DFT results

RS-DDH predicts that CrCs3O8 (space group I-42m, #121) has a net magnetic moment μ of 0.1 μB per atom. PBEsol+SOC predicts that Pt5Cr (space group P4/mmm, #123) (remark: doubtful: the run may have ended in a false, metastable or unconverged electronic or spin state) has a net magnetic moment μ of 0.1 μB per atom.